Computed values

PBEsol predicts that hexagonal Ni6Ge2Si (P-62m, no. 189) ((0001) biaxial strain, ε_∥ = +2%, ε_⊥ = 0) has a density of electronic states g(E) within roughly 0.2 eV on either side of the Fermi level of 0.362 states/eV per atom, an energy relative to the unstrained structure of 12.66 meV atom⁻¹ and an avg. in-plane stress (+ = tension) of 8.389 GPa. rSCAN gives tetragonal PtMoTiHf (P4mm, no. 99) a density of electronic states g(E) within roughly 0.2 eV on either side of the Fermi level of 0.674 states/eV per atom and an average Fermi velocity of 3.743 10⁵ m/s. r2SCAN predicts that cubic Co4RhHf (F-43m, no. 216) has a density of electronic states g(E) within roughly 0.2 eV on either side of the Fermi level of 0.874 states/eV per atom, a spin polarization P close to the Fermi level of -54.76 % and a highest spin moment of any atom of 1.835 Bohr magnetons. LDA predicts that hexagonal NiZrP (P63/mmc, no. 194) has a density of electronic states g(E) within roughly 0.2 eV on either side of the Fermi level of 0.567 states/eV per atom. LDA gives cubic VMo (Pm-3m, no. 221) a density of electronic states g(E) within roughly 0.2 eV on either side of the Fermi level of 0.619 states/eV per atom and an average Fermi velocity of 7.323 10⁵ m/s. rev-vdW-DF2 gives tetragonal PtRh2Ru (P4/mmm, no. 123) a density of electronic states g(E) within roughly 0.2 eV on either side of the Fermi level of 1.040 states/eV per atom and an average Fermi velocity of 4.880 10⁵ m/s. PBEsol gives tetragonal Ga4Co3Ti (P4/mmm, no. 123) (in the MnCo3Ga4 lattice) a density of electronic states g(E) within roughly 0.2 eV on either side of the Fermi level of 0.496 states/eV per atom. HSE06 predicts that hexagonal PtRhTa (P63/mmc, no. 194) has a density of electronic states g(E) within roughly 0.2 eV on either side of the Fermi level of 0.411 states/eV per atom, a G_H of 69.76 GPa, a Young's modulus E in the Hill approximation of 192.9 GPa, a stiffness matrix element C11 of 423.2 GPa, a stiffness matrix element C12 of 293.8 GPa and a stiffness matrix element C13 of 136.6 GPa.